LiPd5PtCd (P4/mmm)
functional: PBE
remark: doubtful: it includes the strain energy of another functional's geometry
energy of mixing ΔE_mix (reference states: LiPt6Cd and LiPd6Cd, both in space group P4/mmm): -19.93 meV per atom